Computed values

RuGa [Immm, No. 71] by WC -> density of electronic states g(E) within roughly 0.2 eV on either side of the Fermi level 0.746 states/eV per atom, average v_F 4.247 10⁵ m/s
CaPdCuGa2 [I-4m2, No. 119] by SCAN -> density of electronic states g(E) within roughly 0.2 eV on either side of the Fermi level 0.411 states/eV per atom
inverse Heusler Mn2CoGe [F-43m, No. 216], uniaxial strain ε = +2.4% along [110] by r2SCAN -> density of electronic states g(E) within roughly 0.2 eV on either side of the Fermi level 0.781 states/eV per atom, average v_F 3.108 10⁵ m/s, spin polarisation near the Fermi level -36.11 %, maximum spin magnetic moment on a single atom 3.090 μB
Co8Ru [I4/mmm, No. 139] by HSE06 -> density of electronic states g(E) within roughly 0.2 eV on either side of the Fermi level 0.383 states/eV per atom, spin polarisation near the Fermi level -43.11 %, maximum spin magnetic moment on a single atom 2.120 μB
Pt5Zn3 [Cmmm, No. 65], uniaxial strain ε = +2% along [001] by PBEsol -> density of electronic states g(E) within roughly 0.2 eV on either side of the Fermi level 0.525 states/eV per atom, strain energy 2.345 meV/atom, σ (uniaxial, tension positive) 2.963 GPa
inverse perovskite Sc3InN by LDA -> density of electronic states g(E) within roughly 0.2 eV on either side of the Fermi level 0.480 states/eV per atom
CoNi4Ag3 [P4mm, No. 99] by r2SCAN -> density of electronic states g(E) within roughly 0.2 eV on either side of the Fermi level 0.782 states/eV per atom, spin polarisation near the Fermi level -63.05 %, maximum spin magnetic moment on a single atom 2.042 μB
Fe2PtB2 [P4/mbm, No. 127] by HISS -> density of electronic states g(E) within roughly 0.2 eV on either side of the Fermi level 0.274 states/eV per atom, spin polarisation near the Fermi level -53.49 %, maximum spin magnetic moment on a single atom 2.938 μB
VMnCoPd [Pmmm, No. 47], cell parameters taken from VMnCoNi by PBEsol (remark: doubtful) -> density of electronic states g(E) within roughly 0.2 eV on either side of the Fermi level 0.686 states/eV per atom, average v_F 3.797 10⁵ m/s, spin polarisation near the Fermi level 1.57 %, maximum spin magnetic moment on a single atom 1.565 μB, magnetocrystalline anisotropy energy E_MCA (positive favors an easy axis) -0.025 meV/atom, uniaxial magnetocrystalline anisotropy constant K_u (positive for easy axis) -0.374 MJ/m³
BaCaSb [P4/nmm, No. 129] by mBEEF -> density of electronic states g(E) within roughly 0.2 eV on either side of the Fermi level 1.475 states/eV per atom
La2Ni4GaSi3 [P-4m2, No. 115] by r2SCAN-L -> density of electronic states g(E) within roughly 0.2 eV on either side of the Fermi level 0.696 states/eV per atom
Sc5RhPt4 [P4/mmm] by TM -> density of electronic states g(E) within roughly 0.2 eV on either side of the Fermi level 0.553 states/eV per atom
BaPd2Ga [R-3m, No. 166], -1% isotropic strain within the (0001) plane by rev-vdW-DF2 -> density of electronic states g(E) within roughly 0.2 eV on either side of the Fermi level 0.472 states/eV per atom, average v_F 5.098 10⁵ m/s
Sc3CuPd [P2/m] by PBEsol -> density of electronic states g(E) within roughly 0.2 eV on either side of the Fermi level 1.013 states/eV per atom, Hill shear modulus 31.92 GPa, Hill Young's modulus E_H 85.24 GPa, Voigt-Reuss-Hill Poisson ratio ν_VRH 0.335, polycrystalline longitudinal elastic wave velocity v_l 4.994 km/s, transverse elastic wave velocity in the polycrystal 2.487 km/s
α-MoB2, +3% isotropic strain within the (11-20) plane by PBEsol -> density of electronic states g(E) within roughly 0.2 eV on either side of the Fermi level 0.515 states/eV per atom, average v_F 6.211 10⁵ m/s, strain energy 29.55 meV/atom, half-trace of the in-plane stress tensor (compression negative) 17.50 GPa
Pb2Se3 [R-3c, No. 167] by TM -> density of electronic states g(E) within roughly 0.2 eV on either side of the Fermi level 0.839 states/eV per atom
NbWGaC [Pm, No. 6] by MVS -> density of electronic states g(E) within roughly 0.2 eV on either side of the Fermi level 0.423 states/eV per atom
Mg2Ti4CN [P-3m1], -2% uniaxial strain along [0001] by WC -> density of electronic states g(E) within roughly 0.2 eV on either side of the Fermi level 0.712 states/eV per atom
PtIn2SnO6 [R3, No. 146] by LDA (remark: doubtful: the average over energy may be far from the value at the Fermi level itself, and can even change the other way) -> density of electronic states g(E) within roughly 0.2 eV on either side of the Fermi level 0.059 states/eV per atom
Ti2ZrMoC4 [C2/m, No. 12] by HSE06 -> density of electronic states g(E) within roughly 0.2 eV on either side of the Fermi level 0.267 states/eV per atom
Ni4CoAl5 [P4/mmm, No. 123] by PBEsol -> density of electronic states g(E) within roughly 0.2 eV on either side of the Fermi level 0.461 states/eV per atom
InGaPSb [Pmmm, No. 47] by LDA (VWN) -> density of electronic states g(E) within roughly 0.2 eV on either side of the Fermi level 0.491 states/eV per atom, average v_F 8.132 10⁵ m/s
S [P42/mnm, No. 136], pressure: 4 GPa by MVS (remark: doubtful) -> density of electronic states g(E) within roughly 0.2 eV on either side of the Fermi level 0.515 states/eV per atom, average v_F 5.327 10⁵ m/s
VTiSi4 [F222, No. 22], +1.5% isotropic strain within the (001) plane by r2SCAN -> density of electronic states g(E) within roughly 0.2 eV on either side of the Fermi level 0.317 states/eV per atom, strain energy 6.386 meV/atom, half-trace of the in-plane stress tensor (compression negative) 5.001 GPa
Nb5W4Co [P4/mmm, No. 123] by optB88-vdW (remark: not the ground state; doubtful) -> density of electronic states g(E) within roughly 0.2 eV on either side of the Fermi level 0.802 states/eV per atom
MoPtAl [Cmmm, No. 65] by HISS+SOC (remark: doubtful: it relaxed to a cell whose proportions differ from the given one's by over 8%) -> density of electronic states g(E) within roughly 0.2 eV on either side of the Fermi level 0.212 states/eV per atom
cubic Laves phase ZrCr2, +1.5% isotropic strain within the (111) plane by LAK -> density of electronic states g(E) within roughly 0.2 eV on either side of the Fermi level 0.568 states/eV per atom
Mn4FePtNi4 [P4mm, No. 99], +1.6% biaxial (001) strain at constant perpendicular cell length by AM05 -> density of electronic states g(E) within roughly 0.2 eV on either side of the Fermi level 0.847 states/eV per atom, spin polarisation near the Fermi level -31.48 %, maximum spin magnetic moment on a single atom 3.461 μB
La4ScSbSe2 [P2/m, No. 10] by r2SCAN -> density of electronic states g(E) within roughly 0.2 eV on either side of the Fermi level 0.917 states/eV per atom, Hill shear modulus 20.35 GPa, Hill Young's modulus E_H 53.84 GPa, Voigt-Reuss-Hill Poisson ratio ν_VRH 0.323, polycrystalline longitudinal elastic wave velocity v_l 3.650 km/s, transverse elastic wave velocity in the polycrystal 1.867 km/s
MoRuCo2 [I4/mmm], on the lattice of TaRuCo2 by WC -> density of electronic states g(E) within roughly 0.2 eV on either side of the Fermi level 1.240 states/eV per atom, average v_F 2.451 10⁵ m/s, maximum spin magnetic moment on a single atom 0.000 μB
Pt2In [P63/mmc, No. 194], -1% isotropic strain within the (0001) plane by r2SCAN -> density of electronic states g(E) within roughly 0.2 eV on either side of the Fermi level 0.249 states/eV per atom, strain energy 4.491 meV/atom, half-trace of the in-plane stress tensor (compression negative) -4.344 GPa
Cu2GeS3 [Imm2, No. 44] by PBEsol -> density of electronic states g(E) within roughly 0.2 eV on either side of the Fermi level 0.101 states/eV per atom